Computed values

orthorhombic O3 Sr1 Zr1 (No. 74), bismuth incorporated on the zirconium sublattice, site fraction 1/6 by PBE -> substitution energy 8.11 eV
triclinic ordered Ga₀.₂₅Al₀.₇₅As (No. 1), neutral aluminum monovacancy (site 3 of 3), relative to the pure elements, supercell of 32 atoms by PET-OMAD-S (machine-learned potential) -> formation enthalpy 3.70 eV